{"compound": "Sr-Ca-Mg-Ga compound Sr3CaMg6Ga2", "space_group": "No. 160", "method": "PET-OMat-S (machine-learned potential)", "E_form [eV per atom]": -0.2}
{"compound": "AgZnAlTe3", "space_group": "Cm", "method": "PET-OMat-S+D3(BJ) (machine-learned potential)", "E_form [eV per atom]": -0.3}
{"compound": "RbCdClBr2", "space_group": "P21/m", "method": "PET-OMAD-S (machine-learned potential)", "E_form [eV per atom]": -1.4}
{"compound": "SrGa2Te4", "space_group": "Cccm", "method": "DFT (r2SCAN)", "E_form [eV per atom]": -0.9}
{"compound": "calcium palladium germanide (CaPd3Ge)", "space_group": "No. 99", "method": "DFT (PBEsol)", "E_form [eV per atom]": -0.7}
{"compound": "MgOBr", "space_group": "C2/m", "method": "MACE-MPA-0+D3(BJ) (machine-learned potential)", "E_form [eV per atom]": -1.8}
{"compound": "ScPt2Zn", "space_group": "I4/mmm", "method": "PET-MAD-S 1.6 (machine-learned potential)", "E_form [eV per atom]": -1.1}
{"compound": "Mn2PdGe", "space_group": "P4/mmm", "method": "DFT (r2SCAN)", "E_form [eV per atom]": -0.3}